Task: estimate the r2SCAN+U result for Na2BaPuCl8 (space group P2/m).
Answer: VBM offset between the two spin channels 0.00 eV and fully spin-polarised energy range at the bottom of the conduction band 1.06 eV

Task: estimate the DFT-r2SCAN result for SmFe2Ge2 (space group I4/mmm).
Answer: germanium 4p occupation number per atom 3.2 and occupied Ge 4p band center relative to the Fermi level -3.22 eV